First-principles data

Compound & Space group & Case & Functional & Remark & Result \\
\hline
AuSbH4 & Cmmm & at 4.5 GPa & optB88-vdW & doubtful: the k-mesh, or the interpolation on it, may be too coarse & density of electronic states g(E) within roughly 0.2 eV on either side of the Fermi level 0.187 states/eV per atom \\
lutetium indium gallium oxide LuInGa$_2$O$_6$ & R3 & - & GGA-PBEsol & - & V/N 11.3 A^3/atom \\